Calculated properties

- Ag$_2$MgBaSi (No. 119), lattice fixed to that of BaMgAg$_2$Al: PBEsol ρλ figure of merit for c-axis transport 29.98 10⁻¹⁶ Ω m²
- MgNiY$_2$ (No. 123), lattice fixed to that of Y$_2$NiZn: r2SCAN ρλ figure of merit for c-axis transport 21.34 10⁻¹⁶ Ω m²
- GaCu$_2$Si (No. 123): r2SCAN ρλ figure of merit for c-axis transport 9.182 10⁻¹⁶ Ω m²
- AlIrZr (No. 194): r2SCAN ρλ figure of merit for c-axis transport 10.13 10⁻¹⁶ Ω m²
- Nb$_3$TaTi$_2$ (No. 156), lattice fixed to that of Ti$_2$TaW$_3$: PBEsol ρλ figure of merit for c-axis transport 5.546 10⁻¹⁶ Ω m²
- SrCu2GeP (I4mm), on the lattice of SrPd2GeP: r2SCAN ρλ figure of merit for c-axis transport 20.11 10⁻¹⁶ Ω m²
- InLa$_3$O (No. 123): r2SCAN ρλ figure of merit for c-axis transport 22.19 10⁻¹⁶ Ω m²
- NbO-type WN, (001) plane strained biaxially by +2%: r2SCAN ρλ figure of merit for c-axis transport 12.14 10⁻¹⁶ Ω m², E$_{strain}$ 24.76 meV/atom, half-trace of the in-plane stress tensor (compression negative) 16.48 GPa
- MgCo2B2 (I4/mmm): r2SCAN ρλ figure of merit for c-axis transport 40.33 10⁻¹⁶ Ω m²
- MoZr$_2$ (No. 164): r2SCAN ρλ figure of merit for c-axis transport 8.824 10⁻¹⁶ Ω m²
- Zn$_2$Au$_2$LaB (No. 123), lattice fixed to that of LaRh$_2$Zn$_2$B: r2SCAN ρλ figure of merit for c-axis transport 29.86 10⁻¹⁶ Ω m²
- Ru$_2$ZrSi$_2$ (No. 139), lattice fixed to that of ZrNi$_2$Si$_2$: PBEsol ρλ figure of merit for c-axis transport 6.130 10⁻¹⁶ Ω m²
- Ba4GeP (P4/mmm): r2SCAN ρλ figure of merit for c-axis transport 40.51 10⁻¹⁶ Ω m²
- AuPt (No. 123), SL with (m, n) = (1, 1): PBEsol ρλ figure of merit for c-axis transport 8.677 10⁻¹⁶ Ω m²
- RuLaGe (No. 129): r2SCAN ρλ figure of merit for c-axis transport 13.34 10⁻¹⁶ Ω m²
- AlAg$_2$Pd$_2$ (No. 139): r2SCAN ρλ figure of merit for c-axis transport 10.66 10⁻¹⁶ Ω m²
- SrCuIn3 (I4mm), on the lattice of LaCuIn3: r2SCAN ρλ figure of merit for c-axis transport 14.58 10⁻¹⁶ Ω m²
- Cu$_2$Ta$_3$ (No. 139): PBEsol ρλ figure of merit for c-axis transport 20.68 10⁻¹⁶ Ω m², ν$_{VRH}$ 0.337, longitudinal wave speed c$_L$ in a polycrystal 4.498 km/s, transverse elastic wave velocity in the polycrystal 2.229 km/s, Debye characteristic temperature from elastic data 300.1 K
- AgNiBa$_2$As$_2$ (No. 187): r2SCAN (remark: doubtful: two programs disagree under PBEsol) ρλ figure of merit for c-axis transport 6550 10⁻¹⁶ Ω m²
- SrRu2Ge2 (I4/mmm): r2SCAN ρλ figure of merit for c-axis transport 28.37 10⁻¹⁶ Ω m²
- Ca2ZnSnN (P4/mmm), on the lattice of Ca2MgSnN: r2SCAN ρλ figure of merit for c-axis transport 11.30 10⁻¹⁶ Ω m²
- CdSe (No. 225), (001) plane strained biaxially by -1%: PBEsol (remark: doubtful) ρλ figure of merit for c-axis transport 118.4 10⁻¹⁶ Ω m²
- SrCdSi (I-4m2), on the lattice of SrAgSi: PBEsol ρλ figure of merit for c-axis transport 40.88 10⁻¹⁶ Ω m²
- LuLaH$_4$ (No. 123), SL with (m, n) = (1, 1): optPBE-vdW ρλ figure of merit for c-axis transport 17.84 10⁻¹⁶ Ω m²
- Zn$_2$Rh$_2$LaB (No. 123): r2SCAN ρλ figure of merit for c-axis transport 21.45 10⁻¹⁶ Ω m²
- TaSiSb (P4/nmm): r2SCAN ρλ figure of merit for c-axis transport 49.21 10⁻¹⁶ Ω m²
- AgTi (No. 164), SL with (m, n) = (2, 2): PBEsol ρλ figure of merit for c-axis transport 15.76 10⁻¹⁶ Ω m²
- WV (No. 164), SL with (m, n) = (3, 3): r2SCAN ρλ figure of merit for c-axis transport 7.570 10⁻¹⁶ Ω m²
- AgAu$_2$Y$_3$ (No. 123): r2SCAN ρλ figure of merit for c-axis transport 13.35 10⁻¹⁶ Ω m²
- Zn$_2$In (No. 139): r2SCAN ρλ figure of merit for c-axis transport 7.060 10⁻¹⁶ Ω m²
- CaRu2GeAs (I4mm): r2SCAN ρλ figure of merit for c-axis transport 12.20 10⁻¹⁶ Ω m²
- Ni$_2$MgSi$_2$ (No. 139): r2SCAN ρλ figure of merit for c-axis transport 10.84 10⁻¹⁶ Ω m²